DFT results

DFT-r2SCAN run on hexagonal intermetallic LuScFe₃Co (P6₃mc) finished: mean atomic volume = 15.1 Å³/atom
DFT-PBE run on trigonal LaPdHTe (P3m1) finished: mean atomic volume = 20.4 Å³/atom
DFT-r2SCAN run on cubic intermetallic Fe₇Zn (Im3̄m) finished: mean atomic volume = 11.9 Å³/atom
r2SCAN0 run on tetragonal HeCs₂SiF₆ (I4/mmm) finished: mean atomic volume = 20.7 Å³/atom